Simulation summary

hexagonal Al5W in P6322, site-exchange disorder, long-range order parameter S = 0.74, with 1 fully ordered and 0 fully disordered
functional: GGA-PBEsol
root-mean-square displacement of the atoms from their lattice sites: 0.09 Å
largest principal strain against the perfect crystal at equal volume (in any cell, uncertain by up to 2 points): 1.9 %

RuAl in Pm-3m, randomly placed interstitial O atoms, 6.1 per 100 lattice sites
functional: GGA-PBEsol
root-mean-square displacement of the atoms from their lattice sites: 0.13 Å
largest principal strain against the perfect crystal at equal volume (in any cell, uncertain by up to 2 points): 0.5 %
mean number of Al neighbors of an interstitial: 2
mean number of Ru neighbors of an interstitial: 3.8

cubic Al in Fm-3m, H atoms dispersed at random in the lattice interstices, defect-to-lattice-site ratio 12.0:100
functional: GGA-PBEsol
root-mean-square displacement of the atoms from their lattice sites: 0.11 Å
largest principal strain against the perfect crystal at equal volume (in any cell, uncertain by up to 2 points): 1.3 %
mean number of Al neighbors of an interstitial: 4

cubic V3Si in Pm-3n, randomly distributed substitutional Si on V sites, 8% of V sites, equivalent to 6.2 per 100 total lattice sites
functional: GGA-PBEsol
root-mean-square displacement of the atoms from their lattice sites: 0.07 Å
largest principal strain against the perfect crystal at equal volume (in any cell, uncertain by up to 2 points): 0.4 %

trigonal Ta2N in P-3m1, randomly located tantalum vacancy defects (V_Ta), 18% of Ta sites, equivalent to 12.1 per 100 total lattice sites
functional: GGA-PBEsol
root-mean-square displacement of the atoms from their lattice sites: 0.15 Å
largest principal strain against the perfect crystal at equal volume (in any cell, uncertain by up to 2 points): 1.6 %

hexagonal Ti in P63/mmc, randomly distributed substitutional Si on Ti sites, defect-to-lattice-site ratio 3.1:100
functional: GGA-PBEsol
root-mean-square displacement of the atoms from their lattice sites: 0.07 Å
largest principal strain against the perfect crystal at equal volume (in any cell, uncertain by up to 2 points): 0.4 %

cubic NiAl in Pm-3m, randomly located nickel vacancy defects (V_Ni), 12% of Ni sites, equivalent to 6.1 per 100 total lattice sites
functional: GGA-PBEsol
root-mean-square displacement of the atoms from their lattice sites: 0.06 Å
largest principal strain against the perfect crystal at equal volume (in any cell, uncertain by up to 2 points): 0.4 %

Mo2N in I41/amd, randomly placed Si atoms on Mo sites, 3.1 per 100 lattice sites, or 5% of the Mo sites
functional: GGA-PBEsol
remark: the perfect host distorts too; even the perfect host changes shape in PBEsol, so it may not keep this structure
root-mean-square displacement of the atoms from their lattice sites: 0.14 Å
largest principal strain against the perfect crystal at equal volume (in any cell, uncertain by up to 2 points): 2.0 %

cubic ZrN in Fm-3m, randomly distributed substitutional H on N sites, 6% of N sites, equivalent to 2.9 per 100 total lattice sites
functional: GGA-PBEsol
root-mean-square displacement of the atoms from their lattice sites: 0.02 Å
largest principal strain against the perfect crystal at equal volume (in any cell, uncertain by up to 2 points): 0.2 %

tetragonal Hf2Si in I4/mcm, randomly located silicon vacancy defects (V_Si), 19% of Si sites, equivalent to 6.2 per 100 total lattice sites
functional: GGA-PBEsol
root-mean-square displacement of the atoms from their lattice sites: 0.05 Å
largest principal strain against the perfect crystal at equal volume (in any cell, uncertain by up to 2 points): 1.9 %

monoclinic CuAl in C2/m, randomly located copper vacancy defects (V_Cu), 6% of Cu sites, equivalent to 3.0 per 100 total lattice sites
functional: GGA-PBEsol
root-mean-square displacement of the atoms from their lattice sites: 0.07 Å
largest principal strain against the perfect crystal at equal volume (in any cell, uncertain by up to 2 points): 0.6 %

cubic Al3Li in Pm-3m, randomly located lithium vacancy defects (V_Li), 23% of Li sites, equivalent to 5.8 per 100 total lattice sites
functional: GGA-PBEsol
root-mean-square displacement of the atoms from their lattice sites: 0.04 Å
largest principal strain against the perfect crystal at equal volume (in any cell, uncertain by up to 2 points): 0.2 %

trigonal Ni2Al3 in P-3m1, site-exchange disorder, long-range order parameter S = 0.75, with 1 fully ordered and 0 fully disordered
functional: GGA-PBEsol
root-mean-square displacement of the atoms from their lattice sites: 0.30 Å
largest principal strain against the perfect crystal at equal volume (in any cell, uncertain by up to 2 points): 0.5 %

TiSi2 in Cmcm, randomly placed Si vacancies, 3.0 per 100 lattice sites, or 5% of the Si sites
functional: GGA-PBEsol
root-mean-square displacement of the atoms from their lattice sites: 0.07 Å
largest principal strain against the perfect crystal at equal volume (in any cell, uncertain by up to 2 points): 0.5 %

cubic Mo3Si in Pm-3n, randomly distributed substitutional Mo on Si sites, 12% of Si sites, equivalent to 3.1 per 100 total lattice sites
functional: GGA-PBEsol
root-mean-square displacement of the atoms from their lattice sites: 0.02 Å
largest principal strain against the perfect crystal at equal volume (in any cell, uncertain by up to 2 points): 0.1 %

tetragonal Al3Ti in I4/mmm, O atoms dispersed at random in the lattice interstices, D0₂₂ structure, 12.0 defects per 100 lattice sites
functional: GGA-PBEsol
root-mean-square displacement of the atoms from their lattice sites: 0.17 Å
largest principal strain against the perfect crystal at equal volume (in any cell, uncertain by up to 2 points): 1.6 %
mean number of Al neighbors of an interstitial: 2.6
mean number of Ti neighbors of an interstitial: 1.9

Cu in Fm-3m, randomly placed interstitial B atoms, 2.9 per 100 lattice sites
functional: GGA-PBEsol
root-mean-square displacement of the atoms from their lattice sites: 0.09 Å
largest principal strain against the perfect crystal at equal volume (in any cell, uncertain by up to 2 points): 0.6 %
mean number of Cu neighbors of an interstitial: 6.1

cubic NiSi2 in Fm-3m, randomly distributed substitutional B on Si sites, 9% of Si sites, equivalent to 5.8 per 100 total lattice sites
functional: GGA-PBEsol
root-mean-square displacement of the atoms from their lattice sites: 0.07 Å
largest principal strain against the perfect crystal at equal volume (in any cell, uncertain by up to 2 points): 1.0 %

orthorhombic PtSi in Pnma, randomly distributed substitutional Si on Pt sites, 6% of Pt sites, equivalent to 3.0 per 100 total lattice sites
functional: GGA-PBEsol
remark: the perfect host distorts too; part may come from the host's own distortion; many defects may have changed form on relaxing
root-mean-square displacement of the atoms from their lattice sites: 0.15 Å
largest principal strain against the perfect crystal at equal volume (in any cell, uncertain by up to 2 points): 1.0 %

tetragonal MoSi2 in I4/mmm, randomly distributed substitutional Mo on Si sites, 9% of Si sites, equivalent to 5.8 per 100 total lattice sites
functional: GGA-PBEsol
root-mean-square displacement of the atoms from their lattice sites: 0.13 Å
largest principal strain against the perfect crystal at equal volume (in any cell, uncertain by up to 2 points): 1.3 %

cubic W in Im-3m, randomly distributed substitutional Al on W sites, defect-to-lattice-site ratio 3.0:100
functional: GGA-PBEsol
root-mean-square displacement of the atoms from their lattice sites: 0.02 Å
largest principal strain against the perfect crystal at equal volume (in any cell, uncertain by up to 2 points): 0.1 %

tetragonal Al4Ca in I4/mmm, randomly distributed substitutional Al on Ca sites, 30% of Ca sites, equivalent to 6.0 per 100 total lattice sites
functional: GGA-PBEsol
remark: the lattice partly rebuilt itself on relaxing; a cell changed shape, which a film might not allow
root-mean-square displacement of the atoms from their lattice sites: 0.54 Å
largest principal strain against the perfect crystal at equal volume (in any cell, uncertain by up to 2 points): 6.4 %

Ta2Si in I4/mcm, randomly placed Si vacancies, 6.2 per 100 lattice sites, or 19% of the Si sites
functional: GGA-PBEsol
root-mean-square displacement of the atoms from their lattice sites: 0.10 Å
largest principal strain against the perfect crystal at equal volume (in any cell, uncertain by up to 2 points): 0.5 %

hexagonal TaSi2 in P6222, O atoms dispersed at random in the lattice interstices, defect-to-lattice-site ratio 5.8:100
functional: GGA-PBEsol
remark: the interstitials may not be on their most stable site
root-mean-square displacement of the atoms from their lattice sites: 0.15 Å
largest principal strain against the perfect crystal at equal volume (in any cell, uncertain by up to 2 points): 0.4 %
mean number of Si neighbors of an interstitial: 2.1
mean number of Ta neighbors of an interstitial: 0.8

hexagonal Ru in P63/mmc, H atoms dispersed at random in the lattice interstices, defect-to-lattice-site ratio 12.0:100
functional: GGA-PBEsol
root-mean-square displacement of the atoms from their lattice sites: 0.04 Å
largest principal strain against the perfect crystal at equal volume (in any cell, uncertain by up to 2 points): 0.1 %
mean number of Ru neighbors of an interstitial: 6

Al3V in I4/mmm, antisite disorder, D022 structure, long-range order parameter 0.75, where 1 is ordered and 0 random
functional: GGA-PBEsol
root-mean-square displacement of the atoms from their lattice sites: 0.08 Å
largest principal strain against the perfect crystal at equal volume (in any cell, uncertain by up to 2 points): 2.5 %

tetragonal Re2Al in I4/mmm, site-exchange disorder, long-range order parameter S = -0.01, with 1 fully ordered and 0 fully disordered
functional: GGA-PBEsol
remark: a cell changed shape, which a film might not allow
root-mean-square displacement of the atoms from their lattice sites: 0.15 Å
largest principal strain against the perfect crystal at equal volume (in any cell, uncertain by up to 2 points): 5.3 %

cubic TiN in Fm-3m, randomly distributed substitutional O on N sites, 24% of N sites, equivalent to 12.0 per 100 total lattice sites
functional: GGA-PBEsol
root-mean-square displacement of the atoms from their lattice sites: 0.07 Å
largest principal strain against the perfect crystal at equal volume (in any cell, uncertain by up to 2 points): 0.1 %

cubic IrAl in Pm-3m, randomly distributed substitutional Al on Ir sites, 24% of Ir sites, equivalent to 11.8 per 100 total lattice sites
functional: GGA-PBEsol
remark: a cell changed shape, which a film might not allow
root-mean-square displacement of the atoms from their lattice sites: 0.17 Å
largest principal strain against the perfect crystal at equal volume (in any cell, uncertain by up to 2 points): 11.5 %

cubic Ir in Fm-3m, randomly distributed substitutional Cu on Ir sites, defect-to-lattice-site ratio 2.9:100
functional: GGA-PBEsol
root-mean-square displacement of the atoms from their lattice sites: 0.01 Å
largest principal strain against the perfect crystal at equal volume (in any cell, uncertain by up to 2 points): 0.1 %

hexagonal Pd2Si in P-62m, randomly located palladium vacancy defects (V_Pd), 9% of Pd sites, equivalent to 5.8 per 100 total lattice sites
functional: GGA-PBEsol
remark: part may come from the host's own distortion; a cell changed shape, which a film might not allow
root-mean-square displacement of the atoms from their lattice sites: 0.13 Å
largest principal strain against the perfect crystal at equal volume (in any cell, uncertain by up to 2 points): 4.1 %

Al5Mo in R-3c, randomly placed Mo atoms on Al sites, 6.2 per 100 lattice sites, or 8% of the Al sites
functional: GGA-PBEsol
root-mean-square displacement of the atoms from their lattice sites: 0.11 Å
largest principal strain against the perfect crystal at equal volume (in any cell, uncertain by up to 2 points): 1.8 %